Simulation summary

When the reaction Si-O + HCl → Si-Cl + H-O of one molecule with one Si-O bond in amorphous Si₄₀O₄₀N₁₈C₁₀H₁₄ cell representing SiOCN with 11 at.% H (at a typical Si–O–Si linkage of 142°, breaking bond 1.6 Å, target Si bonded to 4 O, leaving O to 2 Si) is calculated with r²SCAN+rVV10 (remark: not checked against measurements; the glass is a bond-switching model), the E(pre-reaction complex) − E(empty glass) − E(free molecule) is -0.21 eV.

We ran PBE0-D3(BJ) on r²SCAN+rVV10 geometries on the reaction Sr-O + H2 → Sr-H + H-O of one molecule with one Sr-O bond in SrTiO₃ (amorphous) (one site picked for a low TS, d(Sr–O) = 2.55 Å, CN(attacked Sr) = 8 O, CN(leaving O) = 2 Ti + 2 Sr, angles to the bond at O = 99°, 118°, 155°) (remark: not checked against measurements; a learned potential made the glass; other bonds change too; the search is unsure in glasses with a metal) and found that its E(pre-reaction complex) − E(empty glass) − E(free molecule) is 0.20 eV.

When the reaction Si-O + HF → Si-F + H-O of one molecule with one Si-O bond in Y₂Si₂O₇ (amorphous) (for one 1.57 Å Si–O bond chosen for a low-energy transition state, attacked Si bonded to 4 O, leaving O bonded to 1 Si and 2 Y at 125° and 140° to that bond) is calculated with rev-vdW-DF2 on r²SCAN+rVV10 geometries (remark: not checked against measurements; a learned potential made the glass; other bonds change too; the search is unsure in glasses with a metal), the E(pre-reaction complex) − E(empty glass) − E(free molecule) is -0.09 eV.

When the reaction Mg-O + NH3 → Mg-NH2 + H-O of one molecule with one Mg-O bond in MgSiO₃ (amorphous) (one 1.91 Å bond, chosen for its low-lying saddle point, between the attacked Mg (bonded to 5 O) and the leaving O (bonded to 1 Si and 2 Mg, at 88° and 170° to the bond)) is calculated with PBE0-D3(BJ) on r²SCAN+rVV10 geometries (remark: not checked against measurements; a learned potential made the glass; other bonds change too; the search is unsure in glasses with a metal), the E(pre-reaction complex) − E(empty glass) − E(free molecule) is -1.20 eV.

We ran rev-vdW-DF2 on r²SCAN+rVV10 geometries on the reaction W-O + NH3 → W-NH2 + H-O of one molecule with one W-O bond in amorphous WO3 (at one 1.69 Å bond picked as typical, with the attacked W bonded to 6 O, and the leaving O to 1 W) (remark: not checked against measurements; a learned potential made the glass; other bonds change too; its cells are open ones, with large voids; the search is unsure in glasses with a metal) and found that its E(pre-reaction complex) − E(empty glass) − E(free molecule) is -1.21 eV.

When the reaction Si-O + NH3 → Si-NH2 + H-O of one molecule with one Si-O bond in amorphous ZrSiO4 (at one 1.64 Å bond picked as typical, with the attacked Si bonded to 4 O, and the leaving O to 2 Si at an angle of 120° to the bond) is calculated with r²SCAN+rVV10 (remark: not checked against measurements; a learned potential made the glass; other bonds change too; the search is unsure in glasses with a metal), the E(pre-reaction complex) − E(empty glass) − E(free molecule) is -0.61 eV.

When the reaction Si-O + H2 → Si-H + H-O of one molecule with one Si-O bond in amorphous SiOₓ with x = 1.5 (modelled as Si44O66) (at one 1.66 Å bond picked for a low transition state, with the attacked Si bonded to 3 O and 1 Si, and the leaving O to 2 Si at an angle of 121° to the bond) is calculated with PBE0-D3(BJ) on r²SCAN+rVV10 geometries (remark: not checked against measurements; the glass is a bond-switching model), the E(pre-reaction complex) − E(empty glass) − E(free molecule) is -0.09 eV.

When the reaction As-As + HF → As-F + H-As of one molecule with one As-As bond in As₂Se₃ (amorphous) (at one 2.57 Å bond picked for a low product, with the attacked As bonded to 2 Se and 1 As, and the leaving As to 2 Se and 1 As at angles of 97° and 98° to the bond) is calculated with r²SCAN+rVV10 (remark: not checked against measurements; a learned potential made the glass), the E(pre-reaction complex) − E(empty glass) − E(free molecule) is -0.33 eV.

We ran r²SCAN+rVV10 on the reaction Se-Se + H2S → Se-SH + H-Se of one molecule with one Se-Se bond in GeSe₂ (amorphous) (at one 2.36 Å bond picked as typical, with the attacked Se bonded to 1 Se and 1 Ge, and the leaving Se to 1 Ge and 1 Se at an angle of 98° to the bond) (remark: not checked against measurements; a learned potential made the glass) and found that its E(pre-reaction complex) − E(empty glass) − E(free molecule) is -0.24 eV.

When the reaction La-O + NH3 → La-NH2 + H-O of one molecule with one La-O bond in La₂O₃ (amorphous) (a single bond of length 2.55 Å selected for low TS energy, target La bound to 6 O, departing O bound to 4 La at 89°, 94° and 122° from the bond) is calculated with PBE0-D3(BJ) on r²SCAN+rVV10 geometries (remark: not checked against measurements; a learned potential made the glass; other bonds change too; the search is unsure in glasses with a metal), the E(pre-reaction complex) − E(empty glass) − E(free molecule) is -0.22 eV.

We ran r²SCAN+rVV10 on the reaction P=O + H2 → P(H)-OH of one molecule with one P=O bond in borophosphosilicate glass with three B and two P to 14 Si (modelled as Si28B6P4O75) (at one 1.46 Å bond picked as typical, with the attacked P bonded to 4 O, and the double bond's O to 1 P) (remark: not checked against measurements; the glass is a bond-switching model) and found that its E(pre-reaction complex) − E(empty glass) − E(free molecule) is -0.10 eV.